DFT results

Formula  Space group  System  Method  Remark  Result
L12 AlCu3  -  at 3 GPa  HSE  without LO-TO splitting  highest phonon wavenumber at q = 0 (without LO–TO splitting) 295 cm^-1
CuAl3As2S2  #115  -  GGA-PBEsol  -  C13 63.01 GPa; C33 109.3 GPa; C44 46.27 GPa; νH 0.303; isotropic aggregate VP 5.937 km s⁻¹; transverse wave speed cT in a polycrystalline solid 3.158 km s⁻¹
Ag2CuAsS4  #82  -  revPBE0  -  computed E_gap 2.34 eV
AgAuBr4  #15  -  PBEsol+D3  doubtful: the gap is so narrow that the bands may be crossed or inverted  computed E_gap 0.07 eV
ZnGeO3  Amm2  +2% uniaxial strain along [010]  r²SCAN  -  length of lattice vector a 3.006 angstrom; unit-cell edge length b 5.692 angstrom; c-axis lattice parameter 8.378 angstrom; density ρ 4.310 g/cm³; average nearest-neighbor distance 1.808 angstrom; smallest first-neighbour distance of zinc 2.025 angstrom
ZrTi3Si4  #8  +2% uniaxial strain along [100]  HSE  -  volume 15.5 Å³/atom
SrTiN2  #166  -  PET-MAD-S 1.6 (machine-learned potential)  -  bulk elastic modulus 170 GPa
alpha-titanium  -  +2.4% biaxial strain in the (10-10) plane, other dimensions held  LDA (VWN)  -  D(E) averaged from about 0.2 eV below to about 0.2 eV above EF 1.293 states/eV per atom; mean Fermi speed 2.467 10⁵ m/s